| Crystal | System | Method | Remark | Result |
|---|---|---|---|---|
| baddeleyite (zirconia) | interstitial hydrogen atom, charge 0, spin 1/2, about C1 symmetry, nucleus: Zr with 7 O at 2.05 to 2.30 Å, 5.71 Å from the atom with the most spin | PBEsol on HSE06 geometries | not checked against measurements; this charge is never the stable one | quadrupole coupling eQVzz/h of ⁹¹Zr -24.6 MHz |
| loss of one Cl atom from adsorbed SiHCl to the surface, forming SiH* and Cl*, on Si-terminated TaSi2(10-12) | - | harmonic transition-state theory on r2SCAN+rVV10//rev-vdW-DF2 | the same calculation in rev-vdW-DF2 missed its lab check on barriers | log10 of the forward rate constant in s⁻¹ (200 °C) 4.8; log10 of the forward rate constant in s⁻¹ (300 °C) 6.2; log10 of the forward rate constant in s⁻¹ (400 °C) 7.3; log10 of the backward rate constant in s⁻¹ (300 °C, per site at unit coverages) 2.5 |